A missing O atom complexed with a Ti-on-Mg substitution in rock-salt MgO (charge -1, spin 3/2, about C4v symmetry, nucleus: Mg with 5 O at 2.11 to 2.15 Å, 2.81 Å from the atom with the most spin, mean of 4 alike) was studied in r2SCAN on HSE06 geometries, where its e²qQ/h for ²⁵Mg equals -3.82 MHz and its integrated spin magnetization in the atom's Voronoi volume equals 0.107 electrons.

A Cl atom (bonded to Mo; accepting 2 H bonds from N; one of 2 alike) of intact adsorbed MoO2Cl2 on AlN(10-10), with one F on each top Al and one H on each top N (coverage 1.08 per nm²) was studied in r2SCAN ΔSCF on r2SCAN+rVV10 geometries (remark: not checked against measurements), where its Cl 2p3/2 binding energy shift relative to Cl bonded to Mo in gas-phase MoO2Cl2 equals -1.78 eV, its initial-state component of the Cl 2p3/2 binding energy shift with respect to Cl bound to Mo in gaseous MoO2Cl2 equals -0.73 eV and its final-state contribution to the Cl 2p3/2 core-level shift relative to Cl bonded to Mo in gas-phase MoO2Cl2 equals -1.05 eV.

Pd at the coincidence interface between Cu(111) and bilayer graphene (one solute atom per 0.66 nm², matched at 12:13 surface cells, rotated by 16.1°, graphene strained by -1.5% and -1.5%) was studied in r2SCAN+rVV10 (remark: the same calculation in r2SCAN missed its lab check; an idealized interface, with no sites tried inside the graphene), where its Rice-Wang change in work of separation per solute atom, solute on the Cu fracture surface (negative if embrittling) equals 0.06 eV and its work of separation with solute minus that without, per area (solute on the Cu side of the fracture) equals 0.01 J/m².

An O atom (bonded to 1 Ga and 2 Zn; 3.63 Å from the defect) at interstitial H (charge -1; as a hydroxyl; nearest metals Zn at 2.3 Å, Zn at 2.3 Å, Ga at 2.4 Å, Zn at 2.4 Å and Zn at 2.6 Å) in gallium zinc oxide (amorphous, 1 Ga per 5 Zn) was studied in r2SCAN meta-GGA (remark: such values missed their lab check; a learned potential made the glass; it may ionize in a larger cell; metals trap two of the electrons, and in HSE06 such forms are almost never as stable as charge +1), where its oxygen-17 quadrupolar coupling C_Q equals 4.25 MHz and its electric-field-gradient (EFG) asymmetry η equals 0.79.

gaseous Ru(EtCp)(CO) (name: carbonyl(ethylcyclopentadienyl)ruthenium) was studied in binary-encounter-Bethe (BEB) theory on G0W0 levels//ωB97X-D3(BJ) (remark: not checked against measurements), where its ⟨σ_ion v⟩ for Maxwellian electrons at kT_e = 2 eV equals 1.9e-15 m³/s, its ⟨σ_ion v⟩ for Maxwellian electrons at kT_e = 3 eV equals 1e-14 m³/s, its ⟨σ_ion v⟩ for Maxwellian electrons at kT_e = 5 eV equals 5.1e-14 m³/s and its ⟨σ_ion v⟩ for Maxwellian electrons at kT_e = 10 eV equals 2.2e-13 m³/s.

Te diffusion along the Σ11 (113)[1-10] symmetric tilt grain boundary in fcc Rh was studied in GGA-PBEsol (remark: the same calculation in r2SCAN missed its lab check), where its [1-10] diffusion activation energy, migration plus any defect formation equals 2.44 eV, its [33-2] diffusion activation energy, migration plus any defect formation equals 3.36 eV, its minimum activation energy over directions, referenced to bulk diffusion equals -1.07 eV and its activation energy in the easiest direction minus the bulk value, plus the segregation energy equals -1.57 eV.

A W-on-Hf substitution complexed with a La-on-Hf substitution in baddeleyite-type HfO2 (charge 0, spin 1/2, about C1 symmetry, nucleus: Hf with 7 O at 2.04 to 2.39 Å, 3.47 Å from the atom with the most spin) was studied in HSE06 hybrid DFT (remark: hardly checked against measurements for such a metal; the isotropic part lacks core polarization), where its isotropic hyperfine coupling constant of ¹⁷⁷Hf equals 7.07 MHz and its dipolar ¹⁷⁷Hf hyperfine coupling constant T (A∥ = a_iso + 2T) equals 0.65 MHz.

Within r2SCAN meta-GGA, an O atom (bonded to 2 In and 2 Zn; 3.32 Å from the defect) at an O vacancy holding two H (charge 0; as two H on metals; the missing O was bonded to 2 In and 2 Zn; nearest metals In at 2.0 Å, Zn at 2.1 Å, Zn at 2.2 Å, In at 2.9 Å and Ga at 3.1 Å) in amorphous mixed oxide of indium, gallium and zinc in the atomic proportions 1:1:4 (remark: such values missed their lab check; a learned potential made the glass) is found to have an oxygen-17 quadrupolar coupling C_Q of 2.88 MHz and an electric-field-gradient (EFG) asymmetry η of 0.38.

Within HSE06 hybrid DFT, a Zn-on-Al substitution complexed with a C-on-Al substitution in alpha-Al2O3 (charge +3, spin 3/2, about C3 symmetry, nucleus: O with 4 Al at 1.87 to 2.00 Å, 2.28 Å from the atom with the most spin, mean of 3 alike) (remark: a state with opposed spins is lower; the ground state is unsure) is found to have a ¹⁷O A-tensor eigenvalue of smallest magnitude of -1.08 MHz, a ¹⁷O A-tensor eigenvalue of intermediate magnitude of -1.13 MHz, a largest-magnitude principal value of the ¹⁷O hyperfine tensor of -28.8 MHz and a core contribution to the ¹⁷O Fermi contact term of 7.57 MHz.

The band of the O-H stretch of weakly hydrogen-bonded OH bonded to Si (2 modes per cell) at the reacting site before the step O-H* + O-HfBr3* → (O)2HfBr2* + HBr (earlier: HfBr4 binds at O-H and loses Br as HBr) on amorphous SiO2 with 4.1 OH/nm² (1.5 nm² cell) was studied in rev-vdW-DF2 (remark: one small patch, and a learned potential made the glass), where its average length of the bonds undergoing the stretching vibration equals 0.978 angstrom.

gaseous NO2 (name: nitrogen dioxide) was studied in binary-encounter-Bethe (BEB) theory on Hartree-Fock orbitals with an ωB97M-V threshold (remark: this method missed its lab check), where its σ_max (total electron-impact ionization) equals 3.84 Å².

Within r2SCAN ΔSCF, an Y-on-Zr substitution complexed with a N-on-O substitution in ordered Hf0.5Zr0.5O2 [Pc] (polar orthorhombic phase, Hf and Zr in alternate (001) planes, charge +2, on the O site with 2 Hf at 2.04 to 2.13 Å and 1 Zr at 2.17 Å, atom: Hf with 6 O at 2.08 to 2.22 Å and 1 N at 2.27 Å, 2.2 Å from the defect) (remark: such values missed their lab check, which had only other elements; the frozen core may make Hf's shifts 10 to 20% too large) is found to have a Hf 4f core-level shift relative to the perfect crystal of 0.19 eV, an initial-state component of the hafnium 4f XPS chemical shift, referenced to the defect-free host of 0.23 eV and a final-state term of the Hf 4f CLS (referenced to the defect-free bulk) of -0.04 eV.

Al diffusing by the vacancy mechanism in Ag [Fm-3m] (on Ag's site, paired with a vacancy of Ag) was studied in optB86b-vdW on r2SCAN geometries (remark: not checked against measurements), where its 3D migration barrier equals 0.50 eV, its maximum saddle-point energy of the dopant-moving jumps, with the lowest dopant–vacancy pair as zero equals 0.46 eV and its Eb(solute–vacancy), with Eb > 0 for attraction equals 0.00 eV.

An O atom (bonded to 2 In and 2 Zn; 3.26 Å from the defect) at an O vacancy holding one H (charge -1; as H on metal; the missing O was bonded to 4 In; nearest metals In at 1.8 Å, In at 1.9 Å, In at 2.1 Å, In at 2.8 Å and Ga at 3.7 Å) in amorphous mixed oxide of indium, gallium and zinc in the atomic proportions 5:1:3 was studied in HSE06 on r2SCAN geometries (remark: such values missed their lab check; a learned potential made the glass; it may ionize in a larger cell; metals trap two of the electrons, and in HSE06 such forms are almost never as stable as charge +1), where its oxygen-17 quadrupolar coupling C_Q equals 2.80 MHz.

Randomly placed Co atoms on Si sites in CoSi2 [Fm-3m] (2.9 per 100 lattice sites, or 4% of the Si sites, begun with parallel moments) was studied in GGA-PBEsol, where its minimum interatomic distance r_min for Co-Co pairs equals 2.26 angstrom, its minimum Co–Si nearest-neighbor distance equals 2.27 angstrom and its minimum interatomic distance r_min for Si-Si pairs equals 2.61 angstrom.

A Cl atom (in Cl4Ta; bonded to Ta, and to Ir of the surface; Cl-Ta 2.79 Å, Cl-surface Ir 2.37 Å) of reacted TaCl5 (split into Cl4Ta (on Ir and O) and Cl (on Ir)) on Ir(111)-(2×2) with 0.25 ML of O in fcc sites (coverage 0.98 per nm²) was studied in r2SCAN ΔSCF on r2SCAN+rVV10 geometries (remark: not checked against measurements; other products may be lower), where its ΔEB(Cl 2p3/2) + Φ(adsorbate-free surface), relative to the average over 5 Cl bonded to Ta in gaseous TaCl5 equals -2.71 eV, its initial-state part of the Cl 2p3/2 shift (relative to Cl bonded to Ta in gaseous TaCl5, a mean over 5 such atoms, after adding the adsorbate-free surface's work function) equals -0.15 eV and its final-state (screening) part of the Cl 2p3/2 shift (relative to Cl bonded to Ta in gaseous TaCl5, a mean over 5 such atoms, after adding the adsorbate-free surface's work function) equals -2.56 eV.

Within r2SCAN+rVV10 on rev-vdW-DF2 geometries, an ordered monolayer of the phosphonic acid C11H25O3P (R-PO(OH)2 → RPO3H* + ½ H2, R = undecyl) on bare Ta(110) (remark: not checked against measurements; a small difference, which magnifies errors) is found to have a differential reaction energy per molecule from 3.72 to 4.35 molecules/nm² (negative = favorable) of -3.3 eV and a differential reaction energy per molecule from 4.35 to 5.21 molecules/nm² (negative = favorable) of -4.2 eV.

Within GGA-PBEsol, TiSi2 [Cmcm] (C49 structure, axes a < c < b, in tension along [010], other stresses relaxed) is found to have a true stress σ at a tensile strain of 1% of 1.85 GPa, a true stress σ at a tensile strain of 2.5% of 4.38 GPa, a true stress σ at a tensile strain of 5% of 8.04 GPa, a true stress σ at a tensile strain of 7.5% of 11.1 GPa, a true stress σ at a tensile strain of 10% of 13.8 GPa and a true stress σ at a tensile strain of 12.5% of 16.3 GPa.

CH3CH* → CH3C* + H* on Si/Ti-terminated Ti5Si3(0001) was studied in harmonic transition-state theory on rev-vdW-DF2 (remark: this method missed its lab check on barriers; the program warned about an electronic state), where its log10(kf/s⁻¹) at 200 °C equals 8.9, its log10(kf/s⁻¹) at 300 °C equals 9.6, its log10(kf/s⁻¹) at 400 °C equals 10.1 and its log10 kb (s⁻¹ per site, unit coverages) at 300 °C equals -0.1.

INT3 of Si-N bond hydrolysis in the SiF3-NHCH3 cluster model of SiCN in water (3 further explicit waters, in pure water, associative path; at this point: adduct) was studied in ωB97M-V/SMD//B3LYP-D4, where its WBI of the Si–N bond to the leaving group equals 0.44, its partial charge on the central Si from IAO population analysis equals 2.01 e, its intrinsic atomic orbital (IAO) charge of the departing nitrogen equals -0.63 e and its Wiberg bond order of the new Si–O bond equals 0.75.

Within PBEsol on HSE06 geometries, F on O's site next to P on Si's site in Si2N2O [Cmc21] (charge +1, spin 1/2, about C1 symmetry) is found to have a combined contribution of all fluorine atoms to the net spin magnetisation of 0.00 electrons, a combined contribution of all nitrogen atoms to the net spin magnetisation of 0.40 electrons, a combined contribution of all oxygen atoms to the net spin magnetisation of 0.07 electrons, a combined contribution of all phosphorus atoms to the net spin magnetisation of 0.50 electrons and a combined contribution of all silicon atoms to the net spin magnetisation of 0.03 electrons.

A surface Zn atom (bonded to 4 O, and to F of the adsorbate; 1.2 Å below the adsorbate-free surface's top heavy atom) beside intact adsorbed BF3 on hydroxylated wurtzite ZnO(0001) (5.6 bridging OH/nm²) (coverage 0.92 per nm²) was studied in r2SCAN ΔSCF on r2SCAN+rVV10 geometries (remark: its lab check passed, but had no case like this; the slab has an unscreened polarization field; the slab's own field lowers the top's lines by roughly 0.2 eV against the substrate's; its calibration, in a metal, may not carry over; a bond of the surface opens), where its Zn 2p3/2 core-level binding energy (CLBE, from the surface's pre-adsorption vacuum level, aligned to one measured peak) equals 1024.56 eV.

Within r2SCAN on HSE06 geometries, a N-on-O substitution complexed with a F-on-O substitution in zircon (ZrSiO4) (charge +1, spin 1/2, about Cs symmetry, nucleus: O with 1 Si at 1.63 Å and 2 Zr at 2.12 to 2.33 Å, 2.99 Å from the atom with the most spin, mean of 2 alike) (remark: in a test radical the isotropic part was over 25% off the all-electron value) is found to have an a_iso(¹⁷O) of -4.48 MHz and an anisotropic part b of the ¹⁷O hyperfine interaction (A∥ = a_iso + 2b) of -2.44 MHz.

Within RPBE//rev-vdW-DF2, the reaction Ni(CH2CHCH2)(Cp)* → Ni(Cp)* + CH2CHCH2* on Si-terminated NiSi2(111) precovered with 15.6 Ni per nm² (1.15 nm² cell) (remark: DFT didn't follow the whole path; it binds differently on the clean surface) is found to have a TS energy shift, covered minus clean surface, gas-referenced of 0.31 eV.

Within r2SCAN meta-GGA, substitutional Ru on Si sites at the (114)[1-10] symmetric tilt grain boundary of C11b-WSi2 (one solute atom per 0.82 nm²) (remark: not checked against measurements) is found to have a minimum segregation energy over all sites, relative to a substitutional site in bulk WSi2 (negative if bound) of -3.67 eV.

Within LAK on r2SCAN geometries, an O atom (bonded to 1 In and 3 Zn; 2.72 Å from the defect) at an O vacancy holding one H (charge +1; as H on metal; the missing O was bonded to 3 In; nearest metals In at 1.9 Å, In at 2.3 Å, In at 2.6 Å, Zn at 3.3 Å and Zn at 3.3 Å) in amorphous In-Zn oxide (In:Zn = 1:1) (remark: such values missed their lab check; a learned potential made the glass; includes a lasting rearrangement of the glass) is found to have an oxygen-17 quadrupolar coupling C_Q of 1.11 MHz.

substitutionally Sb-doped MgZnO2 (Pmc21, 12.5% of Zn sites, 2.6×10²¹ cm⁻³) (ordered alloy, periodic array of neutral dopants, at the undoped r2SCAN lattice, site symmetry m, no spin-orbit coupling) was studied in HSE06 on r2SCAN geometries (remark: not checked against measurements; the host is distorted throughout the cell; another form is close in energy, and other methods may prefer it), where its calculated lowest majority-spin in-gap impurity band centre, E − E_VBM equals 1.32 eV, its calculated EIB,bottom − EV for the lowest majority-spin impurity band in the gap equals 0.98 eV, its calculated top of the lowest majority-spin impurity band in the gap above the valence band edge equals 1.39 eV, its fractional occupation of the lowest-energy majority-spin impurity band in the gap equals 100 %, its localisation on the Sb atom of the lowest majority-spin in-gap impurity band equals 26 % and its weight on atoms neighboring Sb of the lowest majority-spin impurity band in the band gap equals 61 %.

Within harmonic transition-state theory on RPBE//rev-vdW-DF2, HI* → H* + I* on Si-terminated NbSi2(10-12) with 9.8 Si/nm² preadsorbed (1.53 nm² cell) (remark: an adsorbed state may be short-lived; no saddle, as the path falls straight to the products; the reactant is unbound in this method, so this means little) is found to have a log10(kf/s⁻¹) at 200 °C of 13.0, a log10(kf/s⁻¹) at 300 °C of 13.1 and a log10(kf/s⁻¹) at 400 °C of 13.1.

an orthorhombic (Pca2_1) ZrO2(001) ferroelectric capacitor with W(110) electrodes at zero bias (8 cation planes thick, bcc W strained to fit the film, abrupt single-domain model, polarization counted from cubic fluorite, with 1 O added for each outermost cation at its top interface, polarized toward the top interface) was studied in PBEsol with a finer k-mesh on r2SCAN+rVV10 geometries (remark: not checked against measurements; includes any change in the interface's reconstruction), where its excess-oxygen formation energy at the initially stoichiometric interface (uncorrected, chemical potential set by O2 at 0 K) equals -3.85 eV per O added.

An O atom (bonded to 3 In; 2.77 Å from the defect) at interstitial H (charge -1; as a hydroxyl; nearest metals In at 2.5 Å, In at 2.7 Å, In at 2.9 Å, In at 2.9 Å and In at 3.1 Å) in amorphous In2O3 was studied in LAK on r2SCAN geometries (remark: such values missed their lab check; a learned potential made the glass; the structure isn't a minimum in HSE06; it may ionize in a larger cell; metals trap two of the electrons, and in HSE06 such forms are almost never as stable as charge +1), where its oxygen-17 quadrupolar coupling C_Q equals 5.01 MHz.

the aqueous conversion of [Co(NO3)3(H2O)3]⁻ (octahedral, quartet, ligand bound by 3 O) to [Co(NO3)3(H2O)2]⁻ (capped trigonal prismatic, quartet, ligand bound by 5 O) (balanced by liquid water; ligand, in any protonation state: nitrate) was studied in r2SCAN-D4/SMD//B3LYP-D4 with no outer waters (remark: not checked against measurements), where its ΔG°(25 °C) equals -3.3 kJ mol⁻¹.

The etch step (*Ge)2(*GeH)Ge(OH) + H2O(g) + NH3(g) → (*Ge)(*GeH)Ge(OH)2 + *GeH + NH3(g) (H2O breaking the Ge-Ge back bond, with NH3 as the proton's relay) on H-terminated Ge(100)-(2×1) (one H per dimer atom) (1.28 nm² cell) was studied in r2SCAN+rVV10, where its lower-bound value of the transition structure's imaginary frequency equals 769 cm⁻¹.